First-principles data

r2SCAN+rVV10 predicts that Na2S3 (space group Cmc21) has a pressure derivative of the average refractive index (dn/dP) of 46.32 10⁻³ per GPa, a stress-optical constant C_max of 57.8 per TPa, a maximum M2 (longitudinal acoustic mode) of 88.39 10⁻¹⁵ s³/kg and a maximum Brillouin figure of merit n⁷p²/(ρv) of 3536.9 10⁻⁹ m² s/kg.
AMSET without the carriers' screening of phonons (r2SCAN's bands fitted to HSE06's, with spin-orbit coupling) predicts that CsBiUO₆ (space group Imma, orthorhombic) (temperature: 900, bands: hse06, carriers: electrons, doping: 19) has an AMSET-calculated electron mobility μe at 900 K of 1 cm2/V·s, a second-best-axis μn at 900 K computed with AMSET of 1 cm2/V·s, a relative contribution of polar optical phonons to electron scattering in the pure crystal at 900 K of 96 %, a polar optical phonon scattering rate of electrons in the pure crystal at 900 K of 1280.7 per ps, an AMSET-calculated mobility at 900 K for an electron concentration of 10¹⁹ cm⁻³ of 1 cm2/V·s and an electron conductivity σn at 900 K (10¹⁹ electrons/cm³, AMSET) of 1 S/cm.
HSEsol gives CsLuHgTe₃ (space group Cmcm, orthorhombic) a cell volume per atom of 35.7 Å^3/atom.
DFT (r2SCAN) predicts that a (0001) slab of NaCaLa₆Al₁₂Th₈Si₁₂O₂₀ (space group R3̄m, rhombohedral) has a work function of 2.02 eV.
HSE06+D3 gives Be₃I₄Br₂ (space group I4̄2d, tetragonal) a computed electronic band gap of 4.96 eV.
r2SCAN+rVV10 predicts that a (112̄1) slab of MoB₂Te₄ (space group P6̄m2, hexagonal) has a surface energy γ of 0.84 J m⁻².
r2SCAN+rVV10 predicts that GeRuS (space group Pmn2₁, orthorhombic) has a computed smallest valence-to-conduction band separation at the same k-point of 1.05 eV.
DFT (r2SCAN) gives Li3Mn3Sn2 (space group P-3m1) a magnetic moment of 0.00 Bohr magnetons per atom.
DFT (r2SCAN) gives BeCdZn2P4 (space group P21) a cell volume per atom of 17.1 Å^3/atom.
Slack's formula on r2SCAN+U's elastic constants predicts that CuPdO2 (space group Pmna) has a phonon thermal conductivity at T = 300 K (Slack model) of 1.7 W/mK.
DFT (r2SCAN) gives a (0 0 1) slab of BaOs₂Si₂ (space group I4/mmm, tetragonal) a surface energy γ of 0.95 J m⁻².
DFT (r2SCAN) predicts that Al3SiP2ON7 (space group Pm) has a computed smallest valence-to-conduction band separation at the same k-point of 3.12 eV.
DFT (r2SCAN) predicts that Li2NiSi (space group P42/mmc) has a ΔHf of -0.29 eV/atom.
DFT (r2SCAN) predicts that CaMg₈Ag₄ (space group I4/mmm, tetragonal) has a magnetic moment of 0.00 Bohr magnetons per atom.
DFT-PBEsol gives Sn₂AsSe (space group R3̄m, rhombohedral) a cell volume per atom of 24.6 Å^3/atom.
DFT (r2SCAN) predicts that TaNbN₂ (space group P6₃/mmc, hexagonal) has a magnetic moment of 0.00 Bohr magnetons per atom.
DFT (r2SCAN) predicts that MgZn₃O₄ (space group R3m, rhombohedral) has a cell volume per atom of 11.8 Å^3/atom.
a learned potential, quasi-harmonic to first order, on a structure that the potential relaxed and DFT didn't predicts that Cs₂SrVF₆ (space group Fm3̄m, cubic) has an orientationally averaged coefficient of linear thermal expansion α at 300 K from a machine-learned interatomic potential of 15.0 10⁻⁶/K, a linear thermal expansivity α averaged over 300–1000 K with a machine-learned force field of 16.2 10⁻⁶/K, a MLIP-predicted mode-averaged Gruneisen parameter at T = 300 K of 1.26, a thermal pressure coefficient αK_T at 300 K (MLIP) of 2.64 MPa/K, an axial thermal expansivity along a at T = 300 K using a machine-learned force field of 15.0 10⁻⁶/K and a MLIP-predicted axial thermal expansion coefficient αb at 300 K of 15.0 10⁻⁶/K.
DFT (r2SCAN) gives a (1 1 0) slab of orthorhombic VIr a work function of 4.57 eV.
AMSET (on r2SCAN's bands) gives MgGa₂Te₄ (space group Pc, monoclinic) (wavelength: 430, thickness: 400, diameter: 20, bias: 0.8, gap: HSE06, bands: semilocal) a μn (photodiode) of 49.5 cm2/V·s and a photodiode hole mobility μh of 48.0 cm2/V·s.
DFT (r2SCAN) predicts that Os₈Ga₄Sn₃Ge₆ (space group C2/c, monoclinic) has a cell volume per atom of 15.9 Å^3/atom.
DFT (r2SCAN) gives LaPd₄Au₇Hg (space group Imm2, orthorhombic) a magnetic moment of 0.00 Bohr magnetons per atom.
r2SCAN+U gives NaMnInF₆ (space group P4₂nm, tetragonal) (remark: without scattering by spins) a κph,a (300 K, r2SCAN+U BTE) of 3.25 W/mK, a lattice thermal conductivity along the b axis at 300 K (BTE, r2SCAN+U) of 3.25 W/mK, a κL along c at 300 K (r2SCAN+U, phonon BTE) of 3.40 W/mK, a lattice thermal conductivity along the most conductive direction at 300 K (BTE, r2SCAN+U) of 3.40 W/mK and an average κL at 300 K without isotope scattering (r2SCAN+U, phonon BTE) of 3.30 W/mK.
r2SCAN+U gives BaMn₂VO₄(AsO₄) (space group Ibca, orthorhombic) a modulus of rigidity of 40 GPa and a Young's modulus of 105 GPa.
Boltzmann equation in r2SCAN+U predicts that CuNbO₃F (space group P1̄, triclinic) (remark: without scattering by spins) has a lattice thermal conductivity anisotropy κ_max/κ_min at 300 K (r2SCAN+U, BTE) of 2.41, a lattice thermal conductivity along the least conductive direction at 300 K (BTE, r2SCAN+U) of 3.49 W/mK, a directionally averaged κL at 300 K (BTE, r2SCAN+U) of 6.61 W/mK and a κl,avg at T = 300 K and grain size d = 20 nm from r²SCAN+U of 3.3 W/mK.
r2SCAN+U predicts that HoCu₃CrTi₃O₁₂ (space group P1, triclinic) (remark: 4f moments left out) has a maximum local magnetic moment of 2.25 μ_B, a saturation magnetic polarisation Js of 0.00 T and an energy of the lowest non-ferromagnetic order relative to the ferromagnetic state of -21 meV per magnetic atom.
BSE on r2SCAN predicts that alpha-NF₃ has a linear dichroism at the N 1s absorption edge of 20.29 Mb and an energy of the first N K-edge peak below the conduction band minimum (BSE) of 9.3 eV.
DFT (r2SCAN) gives RbIr₂B₂ (space group I4/mmm, tetragonal) a magnetic moment of 0.00 Bohr magnetons per atom.
r2SCAN+rVV10 gives BaSr₃Zn₄Sn₁₉ (space group R3m, rhombohedral) a ΔHf of -0.27 eV/atom.
Boltzmann equation in PET-OMat, on a structure that the potential relaxed and DFT didn't predicts that PbCuGe₂O₆ (space group Pbca, orthorhombic) (temperature: 300) has a wave-like tunneling fraction of κL at 300 K from the Boltzmann transport equation with a machine learning potential of 48.65 %, a fractional four-phonon scattering rate Γ4/Γ_tot of heat-carrying phonons at 300 K from the Boltzmann transport equation (BTE) using an ML interatomic potential of 11.4 %, a mean free path above which phonons carry half of the heat at 300 K (Boltzmann transport, machine-learned potential) of 3.2 nm, a κL along a at 300 K (MLIP, BTE) of 0.71 W/mK, a lattice thermal conductivity along the b axis at 300 K from the Boltzmann transport equation with a machine-learning potential of 0.99 W/mK and a κph ∥ c (300 K, BTE, ML potential) of 1.40 W/mK.
DFT (r2SCAN) gives RbBiO₃ (space group Pn3̄, cubic) a magnetic moment of 0.00 Bohr magnetons per atom.
r2SCAN's bands fitted to HSE06's (with spin-orbit coupling) predicts that BaS₂ (space group Cmce, orthorhombic) (temperature: 600, bands: hse06, doping: 21) has a bandgap of the input band structure (HSE06 with spin-orbit coupling, negative if the bands overlap) of 2.95 eV.